When CdO [Fm-3m] is calculated with the RPA on a second structure type (on r2SCAN's orbitals), the relative energy of the zinc-blende form by the RPA is 93 meV per atom.
We ran the RPA on a second structure type (on r2SCAN's orbitals) on rock-salt calcium polonide and found that its relative energy of the zinc-blende form by the RPA is 315 meV per atom and its absolute RPA energy difference from the zinc-blende form is 315 meV per atom.
When BaPo [Fm-3m] is calculated with the RPA on a second structure type (on r2SCAN's orbitals), the relative energy of the zinc-blende form by the RPA is 384 meV per atom.